Computed values

DFT-r2SCAN gives BaPd2Sb in Pnma a theoretical band gap of 0.00 eV. DFT-r2SCAN predicts that a Ti3CSb(1 0 1) slab in #74 has a molecular H2 adsorption energy (DFT, r2SCAN) of -0.45 eV. r2SCAN+rVV10 predicts that Cs2W(O2)4 in #14 has an enthalpy of formation of -1.30 eV per atom. DFT-r2SCAN gives a ReOs3(0001) slab in #194 a surface energy of 3.20 J/m2.